Computed values

Q: What does r2SCAN+rVV10 give for the reaction O-H* + TiCl4 → O-TiCl3* + HCl (first ligand exchange) on 4H-polytype SiC(0001) carrying one OH on every surface Si atom (periodic cell with a 0.98 nm² cross section) (remark: on the hexagonally stacked one of this polytype's two terraces)?
A: The TS bond length of the new H-Cl bond is 1.67 Å, the TS bond length of the new Ti-O bond is 2.08 Å, the TS bond length of the scissile O-H bond is 1.11 Å and the TS bond length of the scissile Ti-Cl bond is 2.91 Å.

Task: estimate the r2SCAN+rVV10 result for the reaction AsH2C(CH3)3(g) + Cl* → AsHC(CH3)3* + HCl(g) (exchange with a surface group; the molecule's H atom bonds to the surface group's Cl atom, and the rest of the molecule stays on the surface) at a surface Ga atom at the trench's edge on otherwise clean GaAs(001)-β2(2×4) surface (co-adsorbed H on an adjacent As, slab supercell with 2.55 nm² surface area per side).
Answer: d(H–Cl) at the TS (bond formed) 1.67 Å, TS bond length of the As–H bond that is cleaved 1.82 Å, TS bond length of the Ga–Cl bond that is cleaved 3.10 Å and minimum possible magnitude of the imaginary frequency at the saddle point 669 cm⁻¹